As2Ga6In6N9P (P3m1, #156), pair in the middle configuration by SevenNet-0 (machine-learned potential) → interaction energy of the pair (negative for attraction) -0.861 eV
Al2Ga9In13Se24 (P3, #143), far configuration by HSE12 (remark: doubtful: it includes the strain energy of another functional's geometry) → interaction energy of the pair (negative for attraction) -0.076 eV
N15OPd8 (P1, #1), pair in the middle configuration by PET-MAD-S 1.6 (machine-learned potential) → interaction energy of the pair (negative for attraction) 0.015 eV
Al10As5Ga2Sb6Si (Cm, #8), far configuration by MS1 (remark: doubtful: it includes the strain energy of another functional's geometry) → interaction energy of the pair (negative for attraction) 0.114 eV
Pt2Au4GaSn5 (P1), far pair by HSE06 (remark: doubtful: it includes the strain energy of another functional's geometry) → interaction energy of the pair (negative for attraction) -0.005 eV
HfMn4Nb5Ru2 (I4mm, #107), two dopants in close proximity by LDA (remark: doubtful: it includes the strain energy of another functional's geometry) → interaction energy of the pair (negative for attraction) -0.266 eV
Sc13Cu11B2O26 (P1), close pair by PET-OMAD-S (machine-learned potential) (remark: doubtful: the cells may differ in a second way, such as a distortion that only some of them made, so their differences needn't come from the stated change) → interaction energy of the pair (negative for attraction) -0.622 eV
Ga2Al9InP6Sb6 (P1), close pair by BEEF-vdW (remark: doubtful: it includes the strain energy of another functional's geometry) → interaction energy of the pair (negative for attraction) 0.029 eV
W4Ir4MnCo7 (Cm), close pair by PBEsol (remark: doubtful: the reference from which the result counts may be unsound) → interaction energy of the pair (negative for attraction) -0.011 eV
CdIn7Se8 (Cm), far pair by PBEsol+D3 (remark: doubtful: it includes the strain energy of another functional's geometry) → interaction energy of the pair (negative for attraction) 0.051 eV
Al16As5P10Si (P1, #1), two dopants in close proximity by HSE06 (remark: doubtful: it includes the strain energy of another functional's geometry) → interaction energy of the pair (negative for attraction) -0.983 eV
Ta7PbW8 (C2/m), far pair by HSE03 (remark: doubtful: it includes the strain energy of another functional's geometry) → interaction energy of the pair (negative for attraction) -0.156 eV
Cd7MgSe4Te4 (P3m1, #156), far configuration by r²SCAN+D3(BJ)-ATM (remark: doubtful: it includes the strain energy of another functional's geometry) → interaction energy of the pair (negative for attraction) -0.228 eV
Zn2Au10Ga9Sb9 (Cm), middle pair by HSE06 (remark: doubtful: it includes the strain energy of another functional's geometry) → interaction energy of the pair (negative for attraction) 0.052 eV
Mg4B15Ge (P1), close pair by r²SCAN+rVV10 (remark: doubtful) → interaction energy of the pair (negative for attraction) -0.968 eV
PRb6Te5Zn3 (P-1, #2), two dopants in close proximity by r²SCAN+D3(BJ) (remark: doubtful: it includes the strain energy of another functional's geometry) → interaction energy of the pair (negative for attraction) -0.381 eV
F16Rb6S2Zr3 (P1, #1), two dopants in close proximity by r²SCANh (remark: doubtful: it includes the strain energy of another functional's geometry) → interaction energy of the pair (negative for attraction) -2.871 eV
Mo15Sr (R-3m, #166), two dopants in close proximity by HSE06 (remark: doubtful: it includes the strain energy of another functional's geometry) → interaction energy of the pair (negative for attraction) -0.899 eV
AsGa7InP7 (Pmm2, #25), two dopants in close proximity by PBEsol (remark: doubtful: the cells may differ in a second way, such as a distortion that only some of them made, so their differences needn't come from the stated change) → interaction energy of the pair (negative for attraction) -0.001 eV
Sc14Hf14Ir19Pd2 (P1), far pair by PBEsol (remark: doubtful: the cells may differ in a second way, such as a distortion that only some of them made, so their differences needn't come from the stated change) → interaction energy of the pair (negative for attraction) -0.115 eV
AsHfMoSi7W2 (Amm2, #38), pair in the middle configuration by PET-OMAD-S (machine-learned potential) → interaction energy of the pair (negative for attraction) -0.108 eV
In4O9PZn4 (R3m, #160), pair in the middle configuration by PBEsol (remark: doubtful: the reference from which the result counts may be unsound) → interaction energy of the pair (negative for attraction) 2.131 eV
Al2Ga19Ir6Sc3 (P1, #1), far configuration by r²SCAN (remark: doubtful: the cells may differ in a second way, such as a distortion that only some of them made, so their differences needn't come from the stated change) → interaction energy of the pair (negative for attraction) -0.294 eV
Co7CrTa4 (P2/m, #10), far configuration by HSE06 (remark: doubtful: it includes the strain energy of another functional's geometry) → interaction energy of the pair (negative for attraction) 10.15 eV
Fe8Ga3Ni (P-1, #2), pair in the middle configuration by r²SCAN (remark: doubtful: the cells may differ in a second way, such as a distortion that only some of them made, so their differences needn't come from the stated change) → interaction energy of the pair (negative for attraction) -0.259 eV
Hf9N4Ti (P-1, #2), pair in the middle configuration by PET-OMAD-S (machine-learned potential) → interaction energy of the pair (negative for attraction) -0.068 eV
LaY5Ta2O14 (P1), close pair by vdW-DF-C09 (remark: doubtful: it includes the strain energy of another functional's geometry) → interaction energy of the pair (negative for attraction) 0.723 eV
Pd7SnTe8 (P3m1, #156), two dopants in close proximity by rev-vdW-DF2 (remark: doubtful: it includes the strain energy of another functional's geometry) → interaction energy of the pair (negative for attraction) -0.194 eV
Al4Mg2O11STi2 (P1, #1), two dopants in close proximity by HSE06 (remark: doubtful: the reference from which the result counts may be unsound) → interaction energy of the pair (negative for attraction) -0.851 eV
Au8CdCu5Zn2 (P-1, #2), pair in the middle configuration by r²SCAN (remark: doubtful) → interaction energy of the pair (negative for attraction) -0.149 eV
TaTi4W13 (Cm, #8), pair in the middle configuration by CHGNet 0.3.0 (machine-learned potential) (remark: doubtful: the cells may differ in a second way, such as a distortion that only some of them made, so their differences needn't come from the stated change) → interaction energy of the pair (negative for attraction) 0.111 eV
As5In8P2Sn (P2, #3), far configuration by PBEsol (remark: doubtful: the reference from which the result counts may be unsound) → interaction energy of the pair (negative for attraction) 0.117 eV